DFT results

Ti$_{4}$VGa$_{3}$ (I4/mmm) was studied in HSE06 hybrid DFT, where its calculated energy separation between the highest filled and lowest empty states equals 0.000 eV.

Ga$_{3}$AlAs$_{2}$Sb$_{2}$ (Cmm2) was studied in DD-RSH-CAM, where its calculated largest spacing between adjacent energy levels near the Fermi level equals 0.766 eV and its calculated energy separation between the highest filled and lowest empty states equals 0.766 eV.

Na$_{3}$Ca$_{2}$TaO$_{6}$(001) surface (Fddd) (14.6 Å thick layer) was studied in HSEsol, where its ionization potential equals 4.63 eV.

Neutral Sn on the Ge site (Sn$_\text{Ge}$) (next to 1 Si and 3 Sn) in Sn$_{3}$GeSi$_{2}$ (Cm) (36-atom supercell, referenced to the pure elements) was studied in DFT (PBEsol), where its defect formation enthalpy ΔH$_{f}$ equals 0.18 eV.

Within mTASK, Pb$_{3}$O$_{4}$ (Pbam) is found to have a CBM effective mass of 0.74 m0.

Ag$_{2}$HgGeSe$_{4}$(100) surface (I$\bar{4}$2m) (5.9 Å thick layer) was studied in HISS+SOC, where its conduction band minimum below the vacuum level equals 4.31 eV.

Within r2SCAN meta-GGA, a Sr dopant on a Mo site (Sr$_\text{Mo}$) in β-MoGe$_{2}$ (I4/mmm) (1/9 substitution) is found to have a density of electronic states g(E) within roughly 0.4 eV on either side of the Fermi level of 0.268 states/eV per atom.

In$_{5}$GaNP$_{4}$As (R3) was studied in r2SCAN meta-GGA, where its enthalpy of formation equals -0.31 eV/atom.